BLYP run on TaNb2P3 (space group Fdd2) finished: ΔE vs. Cc order = 0.040 meV per atom
SCAN run on Ga2AlSb3 (space group Cm), Cm-ordered (remark: doubtful: it includes the strain energy of another functional's geometry) finished: ΔE vs. Cc order = -0.182 meV per atom
DFT (PBEsol) run on AlGa2N3 (space group Imm2) finished: ΔE vs. Cc order = 0.165 meV per atom
DFT (r2SCAN) run on CrMoN2 (space group Pnnm) (remark: doubtful: it includes the strain energy of another functional's geometry) finished: ΔE vs. Cc order = 14.73 meV per atom
MACE-MPA-0 (machine-learned potential) run on TiMoN2 (space group Pmma) finished: ΔE vs. Cc order = 9.164 meV per atom